Simulation summary

crystal, space group, functional, result
Au2Ba3Sb2, C2/m, r2SCAN+rVV10, reflectance at 450 nm 37 %; reflectance at 550 nm 34 %; reflectance at 633 nm 31 %; reflectance at 650 nm 31 %
V2AgTe4, I41/amd, r2SCAN+rVV10, distance between the nearest silver and tellurium atoms 2.70 Å; distance between the nearest vanadium and tellurium atoms 2.75 Å
GaCu2Ca6, Immm, r²SCAN, formation energy -0.1 eV/atom
Mo3Nb3Ta2, Immm, r²SCAN, "resistivity × MFP, worst axis 10.5 ×10⁻¹⁶ Ω m²"
Hf2ON2, C2/c, r2SCAN shifted to the HSE06 gap, n_c(589 nm) 2.55; a-axis refractive index at 589 nm 2.67; refractive index n along [010] at λ = 589 nm 2.69
ZnCdCs2F6, Fm-3m, HSE, calculated E_g (direct) 5.75 eV; calculated SOC-corrected band gap 5.75 eV
InZnV4C2, P-6m2, r²SCAN, V 3d electron count per atom (filled states) 3.9; DOS-weighted average of E − E_F over occupied V 3d states -2.46 eV; Zn 3d electron count per atom (filled states) 9.9; DOS-weighted average of E − E_F over occupied Zn 3d states -6.99 eV; In 5s electron count per atom (filled states) 1.1; DOS-weighted average of E − E_F over occupied In 5s states -6.31 eV
RhVNbTa, P4mm, r²SCAN, electric field gradient V_zz at Rh -8.51 ×10²¹ V/m²; EFG asymmetry (Rh) 0.00
calcium zirconium selenide (CaZrSe3), Pnma, r2SCAN+rVV10, electric field gradient V_zz at Ca 0.28 ×10²¹ V/m²; EFG asymmetry (Ca) 0.37; size of the Ca NMR quadrupolar coupling C_Q 0.281 MHz; highest Ca NQR frequency 0.059 MHz; electric field gradient V_zz at Zr 3.53 ×10²¹ V/m²; EFG asymmetry (Zr) 0.92
Mn22SiC6, Fm-3m, r²SCAN, formation energy 0.0 eV/atom
KMgMnCl6, C2/c, r2SCAN+U+rVV10, local magnetic moment on Mn 3.79 μB
CsMnP2S7, C2, r2SCAN+rVV10, DOS at the Fermi level 0.10 per eV per atom
PtNb6Ta5, Immm, r²SCAN, "ε″ (interband, 0.5 eV) 93; ε″ (interband, 0.75 eV) 64; ε″ (interband, 1 eV) 48; ε″ (interband, 1.25 eV) 39; ε″ (interband, 1.5 eV) 30; ε″ (interband, 2 eV) 22"
Ni3P2, C2/m, r²SCAN, C11 315 GPa; C12 150 GPa; C13 156 GPa; C22 298 GPa; C23 132 GPa; C33 219 GPa
BaRh2Ge2, P21/c, r²SCAN, atomic volume 22 Å^3/atom
CuPd5Ni2, I4/mmm, r²SCAN, largest spin magnetic moment in an atom-centered sphere 1.12 μB; energy by which the best altermagnetic configuration is favored over the best non-altermagnetic one -71 meV per magnetic atom
SrTb2Se4, Pnma, r2SCAN+rVV10, "Tb 5d electron count per atom (filled states) 1.8; Se 4p electron count per atom (filled states) 4.9; selenium 4p band centre (filled states only, valence band top at zero) -1.97 eV"
PdNiSc2, P4/mmm, r²SCAN, C11 172 GPa; C12 88.3 GPa; C13 94.3 GPa; C33 171 GPa; C44 46.5 GPa; C66 47.6 GPa
CuCeOSe, P4/nmm, r²SCAN, m_n* parallel to the (001) plane 0.81 mₑ; m_e* along c 37 mₑ
Sr2Zn4In3Ge, P-4m2, r²SCAN, Zn 3d electron count per atom (filled states) 10; DOS-weighted average of E − E_F over occupied Zn 3d states -7.48 eV; In 5s electron count per atom (filled states) 1.6; DOS-weighted average of E − E_F over occupied In 5s states -5.61 eV; In 5p electron count per atom (filled states) 3.1; DOS-weighted average of E − E_F over occupied In 5p states -2.29 eV
Ti2Al2BaO8, P-3, r²SCAN, m_n* parallel to the (001) plane 8.1 mₑ; m_e* along c 22 mₑ
Ga3ZnY2, Pmm2, r²SCAN, volume-normalised absorption cross-section of a small spherical particle in water over 400–700 nm 16 μm²/μm³; volume-normalised absorption cross-section of a small spherical particle in water over 700–1350 nm 7.2 μm²/μm³
CuPdY2, P21/m, r²SCAN, compression modulus 80 GPa
MoCrSr4O8, C2/m, GW (G0W0@r2SCAN), calculated E_g (direct) 1.64 eV; calculated SOC-corrected band gap 1.62 eV; spectral weight of the quasiparticle peak at the VBM 0.73; Z_CBM 0.73